Simulation summary

GaP [F-43m], on the lattice of GaAs
functional: PBE+D3(BJ)
birefringence (extraordinary less ordinary index): 0.000